DFT results

| crystal | case | theory | remark | 0/-1 CTL relative to the Si0.5Ge0.5 VBM [eV] |
|---|---|---|---|---|
| a Si dangling bond (backed by two Si and one Ge) with B in place of the Si near the interface of SiO2 on Si0.5Ge0.5(001) strained to Si | 0.8 Å into the Si0.5Ge0.5 from interface 2 | hybrid DFT (HSE06) | one site in one model; this method missed its lab check | 0.42 |